Calculations on SrPtAu2In (Imm2) with r²SCAN yield a cell volume per atom of 23 A^3/atom.